Formula & Symmetry & Method & Remark & Alloy formation enthalpy from the Amm2 parent compounds In$_{3}$AlP$_{3}$As and In$_{3}$AlSb$_{3}$As [meV/atom] \\
\hline
orthorhombic Al1 As1 In3 P2 Sb1 & Ima2, #46 & DFT-HSE06 & doubtful: it includes the strain energy of another functional's geometry & 39.23 \\